DFT results

compound & case & method & remark & B$_{VRH}$ [GPa] & G$_H$ [GPa] \\
\hline
HfO$_2$ in the polar orthorhombic Pca2_1 phase & at the equilibrium lattice parameters & DFT (LDA) & not checked against measurements & 239 & 121 \\
polar orthorhombic (Pca21) HfO2 with Sc on 12.5% of the cation sites and Nb on 12.5% of the cation sites & stress-free, one quasi-random Hf24Sc4Nb4O64 cell & DFT (r2SCAN) & not checked against measurements & 200 & 111 \\
Fe-doped monoclinic HfO$_2$ (P21/c) with Fe on 12.5% of cation sites and charge-compensating vacancies on 3.12% of O sites & zero stress, one Hf$_{28}$Fe$_4$O$_{62}$ special quasirandom structure (SQS) & r2SCAN+rVV10 & not checked against measurements & 206 & 92 \\
Sc,Ta-codoped polar orthorhombic Hf$_{0.5}$Zr$_{0.5}$O$_2$ (Pca2₁) with 3.12% Sc and 3.12% Ta on the cation sites & zero stress, one Hf$_{15}$Zr$_{15}$ScTaO$_{64}$ special quasirandom structure (SQS) & DFT (r2SCAN) & not checked against measurements & 210 & 112 \\